Relaxed structures from a DFT study of the reaction La-O + HBr → La-Br + H-O of one molecule with one La-O bond in amorphous LaAlO3

They can include metastable forms, forms that only their symmetry keeps from distorting, and reference structures, such as a clean host or a free molecule. Many lattices were held, and may come from another functional. Learned potentials proposed many of the starting structures, and made any amorphous part.

A cell of the film after the reaction (21 Al, 1 Br, 1 H, 21 La and 63 O atoms), relaxed in r2SCAN+rVV10:
107
Lattice="11.3085 -0.0974 0.2055 -0.0969 11.4172 0.0077 0.2044 0.0072 11.6078" pbc="T T T"
O 0.876 5.497 0.327
O 1.073 0.735 0.495
Al 1.365 10.437 0.474
La 3.483 5.812 0.65
O 2.325 3.382 0.789
O 6.358 10.041 0.758
O 4.098 1.13 0.956
O 5.033 3.905 0.972
Al 8.487 5.055 1.249
O 7.735 3.495 1.337
Al 3.837 2.769 1.406
O 0.293 9.311 1.438
Al 0.191 4.294 1.503
La 10.144 7.377 1.613
O 8.639 0.253 1.732
O 10.815 2.518 1.712
O 4.81 7.556 1.734
Al 7.623 10.217 2.002
O 9.999 4.999 2.13
O 8.406 8.669 2.119
O 7.461 6.111 2.25
La 4.528 10.324 2.296
O 2.158 10.648 2.344
La 1.318 1.569 2.547
Al 0.737 9.88 3.036
La 8.61 2.075 3.086
O 0.993 4.302 3.076
La 6.11 4.554 3.094
O 3.554 2.928 3.212
O 3.486 5.705 3.174
O 6.279 2.068 3.375
Al 4.442 7.177 3.437
O 6.733 10.167 3.58
Al 2.566 4.378 3.789
O 3.727 8.69 3.935
O 11.176 11.149 3.866
O 9.941 6.906 4.089
O 4.214 0.442 4.312
Al 4.805 2.088 4.282
La 7.691 7.784 4.339
O 0.853 8.6 4.279
O 8.11 4.123 4.448
O 5.742 6.561 4.426
O 0.284 2.168 5.026
La 10.283 4.694 5.005
Al 2.421 8.602 5.078
O 9.021 0.953 5.212
Al 10.71 0.529 5.293
Al 10.767 7.752 5.371
O 2.217 4.084 5.455
O 5.029 3.098 5.681
Al 3.539 0.013 5.839
O 9.625 8.984 5.838
La 6.947 11.17 5.832
O 2.921 7.341 6.134
O 2.461 10.035 6.06
Al 1.534 2.625 6.181
O 11.246 6.465 6.494
O 2.651 1.328 6.559
La 7.043 4.278 6.56
O 8.189 6.423 6.621
O 6.643 8.778 6.588
O 10.875 11.297 6.903
O 4.782 11.172 6.97
O 9.325 3.979 7.118
O 7.025 1.803 7.226
La 2.17 5.566 7.295
Al 9.791 9.918 7.293
La 4.439 8.7 7.377
Al 7.135 7.405 7.615
O 1.075 3.253 7.733
O 8.352 10.781 7.77
O 5.633 6.4 7.884
La 9.232 1.766 7.952
La 4.803 2.018 8.002
La 1.41 10.993 8.332
H 0.379 2.073 8.476
O 10.712 9.074 8.506
La 9.85 6.269 8.594
O 2.727 9.202 8.805
O 6.246 3.852 9.015
O 3.593 4.521 9.08
O 8.004 7.709 9.095
Al 5.217 5.286 9.222
O 0.893 5.766 9.153
O 11.386 1.297 9.377
O 2.986 1.297 9.674
O 5.219 8.888 9.815
La 7.158 10.476 9.865
O 5.545 0.836 10.112
La 1.701 3.274 10.09
O 8.358 1.156 10.153
Al 3.54 8.89 10.312
Al 10.599 9.138 10.257
Br 9.899 3.761 10.413
O 0.611 10.292 10.521
Al 1.106 6.685 10.602
O 5.426 6.033 10.774
O 10.991 7.558 10.825
Al 3.999 0.541 10.917
O 2.634 7.512 10.943
O 9.188 9.891 10.926
La 6.869 2.718 11.025
O 3.282 10.302 11.389
La 10.309 0.637 11.541
O 8.792 6.222 11.558
La 6.938 7.577 11.698

A cell of the film after the gas was taken out (21 Al, 21 La and 63 O atoms), relaxed in r2SCAN+rVV10:
105
Lattice="11.3085 -0.0974 0.2055 -0.0969 11.4172 0.0077 0.2044 0.0072 11.6078" pbc="T T T"
O 1.064 5.339 0.079
Al 9 4.583 0.432
La 3.484 5.778 0.533
O 1.02 0.599 0.639
Al 1.311 10.312 0.586
O 7.926 5.949 0.827
O 5.077 3.849 0.899
O 6.292 10.082 0.886
O 2.236 3.376 0.954
O 3.911 1.144 1.12
O 8.007 3.278 1.119
Al 0.479 4.199 1.416
Al 3.826 2.829 1.475
O 10.233 4.986 1.591
O 5.059 7.239 1.597
O 0.186 9.227 1.563
O 10.884 2.487 1.805
La 9.984 7.3 1.783
O 8.711 0.038 1.921
Al 7.554 10.099 2.153
O 8.121 8.445 2.307
O 2.134 10.512 2.444
La 4.519 10.48 2.42
La 6.639 4.783 2.541
La 1.401 1.483 2.621
La 8.646 1.988 3.07
O 0.979 4.477 3.095
O 3.47 5.773 3.108
Al 0.672 9.828 3.133
O 3.546 3.029 3.255
Al 4.606 7.084 3.297
O 6.324 2.468 3.439
O 6.712 10.256 3.748
Al 2.575 4.475 3.78
O 3.872 8.587 3.79
O 11.176 11.122 3.983
O 6.017 6.462 4.139
O 8.352 4.217 4.215
O 9.9 6.904 4.161
O 4.252 0.644 4.335
Al 4.835 2.312 4.307
O 0.897 8.534 4.328
La 7.709 7.95 4.712
Al 2.555 8.609 4.947
O 0.326 2.198 5.025
La 10.46 4.61 5.008
O 9.047 1.049 5.266
Al 10.724 0.579 5.367
O 2.226 4.151 5.448
Al 10.824 7.707 5.432
Al 3.558 0.156 5.857
O 4.956 3.05 5.869
O 2.622 10.085 5.86
O 9.709 8.956 5.961
La 6.987 11.327 6.037
O 2.99 7.416 6.102
Al 1.535 2.703 6.208
La 7.092 4.131 6.324
O 11.265 6.372 6.484
O 2.589 1.377 6.656
O 7.989 6.364 6.676
O 6.684 8.826 6.79
O 10.966 -0.059 6.984
O 4.786 11.31 7.015
O 9.346 3.963 7.098
La 2.163 5.674 7.27
O 7.091 1.844 7.376
La 4.38 8.856 7.394
Al 9.818 9.942 7.4
O 0.936 3.437 7.653
Al 7.013 7.34 7.758
O 5.376 6.594 7.877
O 8.398 10.828 7.909
La 4.718 2.128 8.073
La 9.448 1.855 8.156
La 1.28 11.167 8.545
La 9.742 5.891 8.581
O 10.71 9.119 8.623
O 6.211 4.015 8.745
O 2.712 9.401 8.828
O 3.524 4.494 9.002
Al 5.104 5.339 9.083
O 0.783 5.838 9.089
O 7.92 7.399 9.247
O 11.264 1.386 9.686
O 2.897 1.36 9.764
La 1.428 3.307 9.905
O 5.187 8.971 9.897
La 7.087 10.695 9.977
O 5.476 0.995 10.279
O 8.382 1.256 10.26
O 9.337 4.253 10.326
Al 3.48 8.978 10.332
Al 10.485 9.02 10.348
Al 1.026 6.694 10.579
O 5.397 5.988 10.662
O 0.512 10.152 10.669
La 6.93 2.968 10.779
O 2.542 7.586 10.909
Al 3.894 0.628 11.033
O 10.781 7.401 10.97
O 9.031 9.757 10.985
La 6.863 7.688 11.47
O 3.229 10.34 11.457
La 10.302 0.537 11.68
